MgSnHgO₃ (space group Pmm2, #25), at 12 GPa | r2SCAN meta-GGA (remark: doubtful) | density of states within about 0.4 eV of the Fermi level: 0.073 states/eV per atom
RePdS₄ (space group Imma, #74) | DFT (PBE) | density of states within about 0.4 eV of the Fermi level: 0.585 states/eV per atom
CuCoSb₆ (space group Pmn2₁, #31), +3% uniaxial deformation along [010] | DFT-LDA | density of states within about 0.4 eV of the Fermi level: 0.512 states/eV per atom | energy relative to the unstrained cell: 4.010 meV/atom | uniaxial stress, positive in tension: 1.705 GPa
spinel V₂LiO₄ | r2SCAN meta-GGA | density of states within about 0.4 eV of the Fermi level: 0.346 states/eV per atom | spin polarisation near the Fermi level: 94.60 % | largest spin moment on one atom: 1.420 μB
NiCo₄Si₁₀ (space group R-3m, #166) | DFT (PBEsol) | density of states within about 0.4 eV of the Fermi level: 0.279 states/eV per atom
HfTi3Si8 (space group C222) | r2SCAN meta-GGA | density of states within about 0.4 eV of the Fermi level: 0.312 states/eV per atom
Ti₂Hf₄C₃N₃ (space group Pm, #6) | DFT (PBE) | density of states within about 0.4 eV of the Fermi level: 0.272 states/eV per atom
V₃Nb₂HfN₆ (space group P3m1, #156), -1% uniaxial deformation along [11-20] | DFT (PBE) | density of states within about 0.4 eV of the Fermi level: 0.383 states/eV per atom | energy relative to the unstrained cell: 1.472 meV/atom | uniaxial stress, positive in tension: -4.754 GPa
Al₅Co₄NbTi₂ (space group Pm, #6) | DFT (PBEsol) | density of states within about 0.4 eV of the Fermi level: 0.791 states/eV per atom
Ta₃WO₈ (space group Cm, #8), at 6 GPa | LAK | density of states within about 0.4 eV of the Fermi level: 0.226 states/eV per atom
GeMoS₄ (space group Imma, #74), with the lattice vectors of SnMoS₄ | DFT (PBE) | density of states within about 0.4 eV of the Fermi level: 0.451 states/eV per atom
W3MoGeSi7 (space group Cm), -1.2% biaxial strain in the (001) plane | DFT (PBEsol) | density of states within about 0.4 eV of the Fermi level: 0.133 states/eV per atom | energy relative to the unstrained cell: 6.597 meV/atom | mean in-plane stress, positive in tension: -6.539 GPa
Ni7AuIn4 (space group P2/m), +3% shear strain between [100] and [010] | DFT (PBEsol) | density of states within about 0.4 eV of the Fermi level: 0.702 states/eV per atom | energy relative to the unstrained cell: 1.509 meV/atom | shear stress: 1.101 GPa
TaGaLiP₃ (space group Ama2, #40), with the lattice vectors of LiAlTaP₃ | DFT (PBE) | density of states within about 0.4 eV of the Fermi level: 0.333 states/eV per atom
NbNi₃Li₂O₈ (space group P6₃mc, #186), (0001) in-plane biaxial strain of -1.5% | DFT (PBE) (remark: doubtful: the average over energy may be far from the value at the Fermi level itself, and can even change the other way) | density of states within about 0.4 eV of the Fermi level: 0.375 states/eV per atom | spin polarisation near the Fermi level: 85.97 %
Nb₂CN (space group Pm, #6), (100) in-plane biaxial strain of -3% | optB86b-vdW | density of states within about 0.4 eV of the Fermi level: 0.382 states/eV per atom
HfZr3AlN3 (space group P-6m2) | optB88-vdW | density of states within about 0.4 eV of the Fermi level: 0.262 states/eV per atom
TiRu3O8 (space group C2/m), -3% uniaxial strain along [001], other dimensions held | r2SCAN meta-GGA | density of states within about 0.4 eV of the Fermi level: 0.603 states/eV per atom | energy relative to the unstrained cell: 9.885 meV/atom | uniaxial stress, positive in tension: -9.500 GPa
Ga₅In₅NiLa₂ (space group I-4m2, #119) | WC | density of states within about 0.4 eV of the Fermi level: 0.385 states/eV per atom
carborundum (space group P3m1, #156) | DFT (PBEsol) | density of states within about 0.4 eV of the Fermi level: 0.254 states/eV per atom
CaHfPd10 (space group P6/mmm) | revTPSS | density of states within about 0.4 eV of the Fermi level: 0.743 states/eV per atom
Mo₃TaSe₈ (space group Imm2, #44), +1% biaxial strain in (010), no Poisson relaxation | PBE+D3(BJ) (remark: doubtful) | density of states within about 0.4 eV of the Fermi level: 0.265 states/eV per atom
Au3Cu5Sn8 (space group Pm) | r2SCAN meta-GGA | density of states within about 0.4 eV of the Fermi level: 0.304 states/eV per atom
GaAgNi₈Zr₂ (space group R3m, #160), (0001) in-plane biaxial strain of -2% | DFT (PBEsol) | density of states within about 0.4 eV of the Fermi level: 0.762 states/eV per atom